Simulation summary

When P on N's site next to P on N's site in wurtzite GaN (space group P63mc) (charge +1, spin 1/2, about Cs symmetry, nucleus: Ga with 2 N at 1.87 Å and 2 P at 2.23 Å, 2.23 Å from the atom with the most spin) is calculated with r²SCAN on HSE06 geometries (remark: this charge is never the stable one; the sign means little, as η is near 1), the CQ(⁶⁹Ga) is 33.1 MHz.

When Hf on Ga's site next to Zn on Ga's site in β-Ga2O3 (space group C2/m) (charge +1, spin 1/2, on the Ga site with 4 O at a mean 1.84 Å and the Ga site with 6 O at a mean 2.00 Å, about C1 symmetry, nucleus: Ga with 6 O at 1.92 to 2.06 Å, 2.02 Å from the atom with the most spin) is calculated with r²SCAN on HSE06 geometries (remark: the sign means little, as η is near 1), the CQ(⁶⁹Ga) is 9.56 MHz.